Simulation summary

Compound & Space group & Functional & Lowest optical phonon at the zone centre (negative if imaginary) [cm⁻¹] \\
\hline
Sn2 Ti1 V5 & No. 115 & PET-OMat-S (machine-learned potential) & 76.83 \\